According to LDA, Fe1 Hf1 Ti2 (space group P4/mmm, No. 123) has a formation energy of -0.22 eV per atom.
At the GGA-PBE level, Mn3 N1 Zn1 (space group Pm-3m, No. 221) (remark: not the ground state; doubtful) shows a formation energy of -0.22 eV per atom.
According to GGA-PBEsol, Ge1 Nb2 O6 (space group R3, No. 146) has a formation energy of -2.40 eV per atom.
At the revPBE level, Ca1 O6 Sr1 Ti2 (space group Amm2, No. 38) shows a formation energy of -3.10 eV per atom.